DFT results

Within DFT (r2SCAN), Pu2ZnSi3 (space group Fmmm) is found to have a density of states at the Fermi level of 0.76 per eV per atom.